Calculated properties

| crystal | symmetry | functional | remark | CBM effective mass [m₀] |
|---|---|---|---|---|
| ordered LiScS0.5Te1.5 | C2 | r2SCAN+D3(BJ)-ATM | - | 1.12 |
| FrZnI3 | P6_3/mmc | DFT (PBEsol) | - | 0.55 |
| Cs4Ag2TaNbSe8 | F222 | DFT (r2SCAN) | - | 3.07 |
| AgZnAlSe3 | Cm | DFT (PBEsol) | - | 0.10 |
| Mg2Ge2PN3 | C2 | DFT (PBEsol) | - | 0.23 |
| wurtz-stannite Ag2CdSiS4 | - | DFT (r2SCAN) | - | 0.22 |
| CsHSe | R3m | DFT (r2SCAN) | - | 0.36 |
| CsIn2NbTe4 | I-42m | DFT (LDA) | - | 0.77 |
| Cd2ICl5 | C2 | DFT (PBEsol) | - | 1.11 |
| Zn2HfO4 | Imma | DFT (r2SCAN) | - | 0.32 |
| Cs2Na2HgSb2 | R-3m | r2SCAN+D3(BJ) | - | 0.30 |
| In2SSe2 | R-3m | rMGGAC | - | 0.31 |
| Sr2Ca2Bi2S | I4/mmm | DFT (PBEsol) | doubtful | 0.22 |
| Y3Sc2Ga2N7 | I4/mmm | HSE12s | - | 0.28 |
| Ga2AlP2N | Imm2 | BEEF-vdW | - | 0.16 |
| Li2HgI4 | P-42m | DFT (r2SCAN) | - | 0.27 |